Calculations on Ba2 Co2 Hf1 Mg3 Zr1 (Pm) with PBEsol (remark: doubtful: it includes the strain energy of another functional's geometry) yield a mixing enthalpy with respect to P2/m Ba2Mg3Zr2Co2 and P2/m Ba2Mg3Hf2Co2 of 0.249 meV atom⁻¹.